Q: What does scalar-relativistic Hartree-Fock give for a free pair of neutral boron and manganese atoms (lowest electronic state found, spin-unrestricted) (remark: unlike r2SCAN's)?
A: The net number of unpaired electrons at 1.2 Å is 4, the net number of unpaired electrons at 1.3 Å is 4 and the net number of unpaired electrons at 1.4 Å is 4.

Q: What does scalar-relativistic CCSD(T) give for a free pair of neutral titanium and tellurium atoms (lowest electronic state found, spin-unrestricted) (remark: less sure, as one determinant describes the pair poorly; unlike r2SCAN's)?
A: The net number of unpaired electrons at 1.3 Å is 2 and the net number of unpaired electrons at 1.4 Å is 2.

Q: What does scalar-relativistic LDA give for an isolated pair of neutral Mg and Pt atoms (lowest electronic state found, spin-unrestricted) (remark: unlike r2SCAN's)?
A: The net number of unpaired electrons at 0.5 Å is 0.00.

Task: estimate the scalar-relativistic LDA result for a free pair of neutral silver and tin atoms (lowest electronic state found, spin-unrestricted) (remark: unlike r2SCAN's).
Answer: net number of unpaired electrons at 0.5 Å 3, net number of unpaired electrons at 1.5 Å 1 and net number of unpaired electrons at 1.6 Å 1

Q: What does scalar-relativistic ωB97M-V give for a free pair of neutral nitrogen and titanium atoms (lowest electronic state found, spin-unrestricted) (remark: unlike r2SCAN's)?
A: The net number of unpaired electrons at 0.45 Å is 1 and the net number of unpaired electrons at 0.8 Å is 1.

Task: estimate the scalar-relativistic PBE0 result for a free pair of neutral sodium and yttrium atoms (lowest electronic state found, spin-unrestricted) (remark: unlike r2SCAN's).
Answer: net number of unpaired electrons at 1 Å 2, net number of unpaired electrons at 1.1 Å 2, net number of unpaired electrons at 1.2 Å 2, net number of unpaired electrons at 1.3 Å 2 and net number of unpaired electrons at 3 Å 2

Q: What does scalar-relativistic r2SCAN give for a free pair of neutral zinc and strontium atoms (lowest electronic state found, spin-unrestricted)?
A: The net number of unpaired electrons at 0.25 Å is 2, the net number of unpaired electrons at 0.3 Å is 0.00, the net number of unpaired electrons at 0.35 Å is 0.00, the net number of unpaired electrons at 0.4 Å is 0.00, the net number of unpaired electrons at 0.45 Å is 0.00 and the net number of unpaired electrons at 0.5 Å is 0.00.

Task: estimate the scalar-relativistic LDA result for an isolated pair of neutral Cr and Sr atoms (lowest electronic state found, spin-unrestricted) (remark: unlike r2SCAN's).
Answer: net number of unpaired electrons at 1.2 Å 2, net number of unpaired electrons at 1.3 Å 2, net number of unpaired electrons at 1.4 Å 2, net number of unpaired electrons at 1.5 Å 2 and net number of unpaired electrons at 1.6 Å 2

Task: estimate the scalar-relativistic ωB97M-V result for an isolated pair of neutral Sr and I atoms (lowest electronic state found, spin-unrestricted) (remark: unlike r2SCAN's).
Answer: net number of unpaired electrons at 1.1 Å 1 and net number of unpaired electrons at 1.4 Å 1

Q: What does scalar-relativistic r2SCAN give for a free pair of neutral chlorine and potassium atoms (lowest electronic state found, spin-unrestricted)?
A: The net number of unpaired electrons at 1.6 Å is 0.00, the net number of unpaired electrons at 1.8 Å is 0.00, the net number of unpaired electrons at 2 Å is 0.00 and the net number of unpaired electrons at 2.2 Å is 0.00.

Task: estimate the scalar-relativistic Hartree-Fock result for a free pair of neutral titanium and platinum atoms (lowest electronic state found, spin-unrestricted) (remark: unlike r2SCAN's).
Answer: net number of unpaired electrons at 0.45 Å 4

Task: estimate the scalar-relativistic MP2 result for a free pair of neutral niobium and hafnium atoms (lowest electronic state found, spin-unrestricted) (remark: unlike r2SCAN's).
Answer: net number of unpaired electrons at 2 Å 1

Task: estimate the scalar-relativistic PBE0 result for a free pair of neutral sulfur and cesium atoms (lowest electronic state found, spin-unrestricted) (remark: unlike r2SCAN's).
Answer: net number of unpaired electrons at 0.25 Å 5 and net number of unpaired electrons at 0.35 Å 1

Task: estimate the scalar-relativistic ωB97M-V result for an isolated pair of neutral Se and Pd atoms (lowest electronic state found, spin-unrestricted) (remark: unlike r2SCAN's).
Answer: net number of unpaired electrons at 0.3 Å 2, net number of unpaired electrons at 0.4 Å 0.00 and net number of unpaired electrons at 1 Å 0.00

Task: estimate the scalar-relativistic ωB97M-V result for a free pair of neutral chlorine and silver atoms (lowest electronic state found, spin-unrestricted) (remark: unlike r2SCAN's).
Answer: net number of unpaired electrons at 0.4 Å 0.00

Task: estimate the scalar-relativistic r2SCAN result for a system of two uncharged Mo atoms in free space (lowest electronic state found, spin-unrestricted).
Answer: net number of unpaired electrons at 0.3 Å 2, net number of unpaired electrons at 0.35 Å 0.00, net number of unpaired electrons at 0.45 Å 2, net number of unpaired electrons at 0.5 Å 2, net number of unpaired electrons at 0.6 Å 2 and net number of unpaired electrons at 0.7 Å 2

Task: estimate the scalar-relativistic r2SCAN result for a free pair of neutral rubidium and rhodium atoms (lowest electronic state found, spin-unrestricted).
Answer: net number of unpaired electrons at 1.5 Å 0.00, net number of unpaired electrons at 1.6 Å 0.00, net number of unpaired electrons at 1.8 Å 0.00 and net number of unpaired electrons at 2 Å 0.00

Task: estimate the scalar-relativistic r2SCAN result for a free pair of neutral scandium and technetium atoms (lowest electronic state found, spin-unrestricted) (remark: spin-contaminated, so the true ground state's may differ).
Answer: net number of unpaired electrons at 2 Å 2

Task: estimate the scalar-relativistic r2SCAN result for a free pair of neutral silicon and cesium atoms (lowest electronic state found, spin-unrestricted).
Answer: net number of unpaired electrons at 0.6 Å 3, net number of unpaired electrons at 0.7 Å 3, net number of unpaired electrons at 0.8 Å 3, net number of unpaired electrons at 0.9 Å 3, net number of unpaired electrons at 1 Å 3 and net number of unpaired electrons at 1.1 Å 3

Task: estimate the scalar-relativistic r2SCAN result for the neutral Cr atom in vacuum (lowest spin-unrestricted state found).
Answer: net number of unpaired spins 6 and highest occupied orbital energy -3.82 eV

Q: What does scalar-relativistic r2SCAN give for a free pair of neutral chromium and barium atoms (lowest electronic state found, spin-unrestricted) (remark: spin-contaminated, so the true ground state's may differ)?
A: The net number of unpaired electrons at 0.4 Å is 2, the net number of unpaired electrons at 1.3 Å is 0.00, the net number of unpaired electrons at 1.4 Å is 0.00, the net number of unpaired electrons at 1.5 Å is 0.00, the net number of unpaired electrons at 1.6 Å is 0.00 and the net number of unpaired electrons at 1.8 Å is 2.

Task: estimate the scalar-relativistic r2SCAN result for a free pair of neutral phosphorus and lanthanum atoms (lowest electronic state found, spin-unrestricted).
Answer: net number of unpaired electrons at 0.25 Å 4, net number of unpaired electrons at 0.35 Å 0.00, net number of unpaired electrons at 0.4 Å 0.00, net number of unpaired electrons at 0.45 Å 0.00, net number of unpaired electrons at 0.5 Å 2 and net number of unpaired electrons at 0.6 Å 2

Task: estimate the scalar-relativistic r2SCAN result for a free pair of neutral zinc and platinum atoms (lowest electronic state found, spin-unrestricted).
Answer: net number of unpaired electrons at 0.8 Å 0.00, net number of unpaired electrons at 0.9 Å 0.00, net number of unpaired electrons at 1 Å 0.00, net number of unpaired electrons at 1.1 Å 0.00, net number of unpaired electrons at 1.2 Å 0.00 and net number of unpaired electrons at 1.3 Å 0.00

Q: What does scalar-relativistic ωB97M-V give for a free pair of neutral rhodium and thallium atoms (lowest electronic state found, spin-unrestricted) (remark: unlike r2SCAN's)?
A: The net number of unpaired electrons at 1 Å is 0.00.

Q: What does scalar-relativistic r2SCAN give for a free pair of neutral hydrogen and rhenium atoms (lowest electronic state found, spin-unrestricted)?
A: The net number of unpaired electrons at 1.3 Å is 4 and the net number of unpaired electrons at 1.4 Å is 4.

Q: What does scalar-relativistic r2SCAN give for a free pair of neutral lutetium and bismuth atoms (lowest electronic state found, spin-unrestricted)?
A: The net number of unpaired electrons at 1 Å is 2, the net number of unpaired electrons at 1.1 Å is 2, the net number of unpaired electrons at 1.2 Å is 2, the net number of unpaired electrons at 1.3 Å is 2, the net number of unpaired electrons at 1.4 Å is 2 and the net number of unpaired electrons at 1.5 Å is 0.00.

Task: estimate the scalar-relativistic Hartree-Fock result for a free pair of neutral sodium and rhodium atoms (lowest electronic state found, spin-unrestricted) (remark: unlike r2SCAN's).
Answer: net number of unpaired electrons at 0.3 Å 2, net number of unpaired electrons at 0.35 Å 2, net number of unpaired electrons at 0.6 Å 4, net number of unpaired electrons at 0.8 Å 2, net number of unpaired electrons at 1.5 Å 2 and net number of unpaired electrons at 1.6 Å 2

Task: estimate the scalar-relativistic LDA result for a free pair of neutral niobium and lutetium atoms (lowest electronic state found, spin-unrestricted) (remark: unlike r2SCAN's).
Answer: net number of unpaired electrons at 1.4 Å 2, net number of unpaired electrons at 1.5 Å 2, net number of unpaired electrons at 1.6 Å 2 and net number of unpaired electrons at 1.8 Å 2

Q: What does scalar-relativistic CCSD(T) give for a free pair of neutral krypton and niobium atoms (lowest electronic state found, spin-unrestricted) (remark: unlike r2SCAN's)?
A: The net number of unpaired electrons at 0.6 Å is 1, the net number of unpaired electrons at 0.7 Å is 1, the net number of unpaired electrons at 1 Å is 1 and the net number of unpaired electrons at 1.6 Å is 3.

Task: estimate the scalar-relativistic LDA result for a free pair of neutral arsenic and thallium atoms (lowest electronic state found, spin-unrestricted) (remark: unlike r2SCAN's).
Answer: net number of unpaired electrons at 0.4 Å 2 and net number of unpaired electrons at 0.5 Å 0.00

Q: What does scalar-relativistic r2SCAN give for an isolated pair of neutral F and Ba atoms (lowest electronic state found, spin-unrestricted)?
A: The net number of unpaired electrons at 0.5 Å is 3, the net number of unpaired electrons at 0.6 Å is 1, the net number of unpaired electrons at 0.7 Å is 1, the net number of unpaired electrons at 0.8 Å is 1, the net number of unpaired electrons at 0.9 Å is 1 and the net number of unpaired electrons at 1 Å is 1.

Q: What does scalar-relativistic LDA give for a free pair of neutral ruthenium and mercury atoms (lowest electronic state found, spin-unrestricted) (remark: unlike r2SCAN's)?
A: The net number of unpaired electrons at 0.4 Å is 2, the net number of unpaired electrons at 1.5 Å is 0.00, the net number of unpaired electrons at 1.6 Å is 0.00, the net number of unpaired electrons at 2.2 Å is 2 and the net number of unpaired electrons at 2.4 Å is 2.